amorphous oxide with a metal composition of In:Ga:Zn = 1:1:4, O atom (bonded to 4 Zn; 2.82 Å from the defect) at interstitial H (charge -1; as H on metal; nearest metals Zn at 1.6 Å, Zn at 1.9 Å, Zn at 2.6 Å, Zn at 2.8 Å and Zn at 2.9 Å)
functional: r²SCAN
remark: not checked against measurements; a learned potential made the glass; usually not the lowest form at this charge; includes a lasting rearrangement of the glass; without the cell's charged background, about 0.2 eV higher per unit of positive charge; with the core hole its sign may differ
O 1s binding energy shift in the initial-state approximation, relative to the O mean in the pristine film: 0.09 eV
initial-state ΔBE(O 1s) vs. the same atom without the defect: -0.18 eV

amorphous oxide with a metal composition of In:Ga:Zn = 1:1:2, O atom (bonded to 2 In and 2 Zn; 2.68 Å from the defect) at an O vacancy holding one H (charge +1; as H on metal; the missing O was bonded to 1 In and 3 Zn; nearest metals Zn at 1.8 Å, In at 2.1 Å, Zn at 2.3 Å, Zn at 2.5 Å and Zn at 3.6 Å)
functional: r²SCAN
remark: not checked against measurements; a learned potential made the glass; without the cell's charged background, about 0.2 eV higher per unit of positive charge; with the core hole its sign may differ
O 1s binding energy shift in the initial-state approximation, relative to the O mean in the pristine film: 0.03 eV
initial-state ΔBE(O 1s) vs. the same atom without the defect: 0.21 eV